Simulation summary

tetragonal LaPd8Au4 (I4/mmm) by r²SCAN => average Bader volume of La 20.9 Å3, average Bader volume of Pd 17.1 Å3, average Bader volume of Au 17.6 Å3